First-principles data

| compound | space group | case | functional | remark | result |
|---|---|---|---|---|---|
| CoAl5 | P-3m1 | (10-10) surface, 4.9 Å film | PBEsol | - | E_vac − EF 4.26 eV |
| (110)-oriented Ni3AsS surface | Pmc21 | 9.5 Å thick layer | PBEsol | - | surface energy 1.11 J/m² |
| scheelite-type VLuO4 | - | Gd incorporated on the Lu sublattice, 1/4 substitution | r2SCAN | - | total magnetization of the cell 7 μ_B; maximum local spin moment 6.751 μ_B |
| Zn3SrHg4O8 | R-3m | - | r2SCAN | - | formation energy -1.12 eV per atom |
| SnHf2S5Se | Cm | atomically thin sheet, 2-layer-thick film | rVV10 | - | calculated VBM–CBM gap 0.59 eV |
| ordered Ba0.5Ca0.5O | P4/mmm | - | PBEsol | - | Debye temperature from elastic constants 399.9 K |
| Hf3IrAl3Si2 | P-62m | - | r2SCAN | - | lattice constant a 6.550 Å; lattice parameter c 3.984 Å; calculated density 9.703 g/cm^3; average nearest-neighbor distance ⟨dNN⟩ 2.623 Å; smallest interatomic separation 2.539 Å |
| Sn2Pb2ZnTe5 | Cm | - | PBEsol | doubtful: a reported test of magnetic order or of stability may not show what is said of it | me* 0.22 m_e |
| Ag3Zr4 | I4/mmm | - | PET-MAD-S 1.6 (machine-learned potential) | - | second-order elastic constant C44 67.92 GPa; Poisson's ratio νH in the Hill approximation 0.320; longitudinal wave velocity of the polycrystalline aggregate 4.351 km/s; transverse elastic wave velocity in the polycrystal 2.240 km/s; Debye temperature from elastic constants 271.9 K |
| AlV3Nb2 | R-3m | neutral Nb-on-Al antisite, 24-atom cell, μi = μi(pure element) | r²SCAN+rVV10 | doubtful: it includes the strain energy of another functional's geometry | defect formation enthalpy ΔHf 1.21 eV |
| BiLa2O2 | I4/mmm | Sc incorporated on the La sublattice, 1/10 substitution | r2SCAN | - | average DOS within approximately ±0.4 eV of the Fermi level 0.166 states/eV per atom |
| (100)-oriented Mn2BaGe2 surface | I4/mmm | 8.1 Å thick layer | PBEsol | - | average nearest-neighbor distance ⟨dNN⟩ 2.556 Å; height difference between the highest and lowest nuclei in the film 5.832 Å; smallest interatomic separation 2.311 Å |
| (11-20)-oriented PdIrRu surface | P3m1 | 8.1 Å thick layer | r²SCAN+SOC | doubtful: it includes the strain energy of another functional's geometry | surface energy 2.68 J/m² |
| (11-20)-oriented Zn2CuIrBa4 surface | P-6m2 | 6.6 Å thick layer | r2SCAN | - | E_vac − EF 2.48 eV |
| SnRh2Ti | I4/mmm | - | r2SCAN | - | lattice constant a 4.120 Å; lattice parameter c 7.311 Å |
| (010)-oriented CoV5 surface | Cmmm | 12.2 Å thick layer | PBEsol | - | E_vac − EF 4.86 eV |
| Na2ZnGe2Se6 | Fmmm | As substituting for Se (2-fold site), 1 in 24 | HSE06 | - | lattice constant a 11.22 Å; b-axis lattice constant 11.21 Å; lattice parameter c 18.97 Å; mean dopant-site bond length (CN = 2) 2.443 Å; volumetric strain based on volume per atom 0.192 % |
| GeSiCSn | I212121 | P incorporated on the Sn sublattice, 1/8 substitution | r2SCAN | - | calculated largest spacing between adjacent energy levels near the Fermi level 0.445 eV; calculated energy of the lowest unoccupied state relative to the highest occupied state 0.000 eV |
| Pt9HfSc2 | P4/mmm | neutral Sc vacancy, 24-atom cell, μi = μi(pure element) | LDA | doubtful: it includes the strain energy of another functional's geometry | defect formation enthalpy ΔHf 6.46 eV |
| Bi2AgSbTe4 | I4/mmm | - | MACE-MPA-0 (machine-learned potential) | doubtful: the cell and its end members may not have kept one structure | excess enthalpy over a mechanical mixture of I4/mmm AgSb3Te4 and I4/mmm AgBi3Te4 10.53 meV atom⁻¹ |
| BiLaO3 | R-3 | - | HSE03 | - | calculated VBM–CBM gap 3.78 eV |
| ordered Mn2Ga0.5Al2.5 | C2/m | - | PBEsol | without LO-TO splitting | highest Γ-point phonon frequency 382 cm^-1 |
| KCrC4H4O10 | C2/m | neutral O vacancy (site 3 of 3), supercell of 40 atoms | r2SCAN | - | calculated largest spacing between adjacent energy levels near the Fermi level 1.725 eV; calculated energy of the lowest unoccupied state relative to the highest occupied state 1.725 eV |
| BiInAu | C2/m | Sn incorporated on the Bi sublattice, 1/8 substitution | PBEsol | - | energy of substitution 0.00 eV |
| Al3Mg9Ba | P-1 | neutral native Mg interstitial, 26-atom cell, μi = μi(pure element) | HSE06 | doubtful: it includes the strain energy of another functional's geometry | defect formation enthalpy ΔHf 1.58 eV |
| CoPt3 | Pmmm | (110) surface, 8.8 Å film | LDA | - | calculated VBM–CBM gap 0.00 eV |
| SrGe2P2 | R-3m | atomically thin sheet, 1 layer thick | rVV10 | - | energy of cleavage 0.73 J/m² |
| MoV2 | - | (110)-cut slab, t ≈ 11 Å, outermost V atoms replaced with Nb | r2SCAN | - | E_vac − EF 4.73 eV |
| Lu2Si2O7 | C2/m | Ta incorporated on the Lu sublattice, 25% Ta-doped | r2SCAN | - | total magnetization of the cell 2 μ_B; maximum local spin moment 1.038 μ_B |
| ordered RhPSe0.5S0.5 | P21 | - | mBJ | doubtful | directionally averaged hole effective mass (harmonic mean) 0.481 m_e |
| (11-20)-oriented SnCdPbS3 surface | P3m1 | 4.0 Å thick layer | PBEsol | - | IP 5.08 eV |
| HgCu2Br3I | P1 | Te incorporated on the I sublattice, 1/5 substitution | DD-RSH-CAM | - | total magnetization of the cell 1 μ_B; maximum local spin moment 0.290 μ_B |